Computed values

Q: What does DFT-r2SCAN give for La2Pm3PuN6 (space group C2/m, no. 12)?
A: The formation energy from the elements is -1.59 eV/atom.

Task: estimate the r²SCAN+rVV10 result for TlGeICl2 (space group Cm, no. 8).
Answer: average QTAIM atomic volume of Tl 35.5 Å^3, average QTAIM atomic volume of Ge 17.2 Å^3, average QTAIM atomic volume of I 48.1 Å^3 and average QTAIM atomic volume of Cl 31.1 Å^3

Q: What does DFT-r2SCAN give for Ti3PdPt2 (space group Cmmm, no. 65)?
A: The formation energy from the elements is -0.85 eV/atom.

Task: estimate the DFT-r2SCAN result for La5Pd6 (space group Cmmm).
Answer: real part ε_1 of the complex permittivity for 633 nm light 1.0 and absorptive part ε_2 of the complex permittivity for 633 nm light 16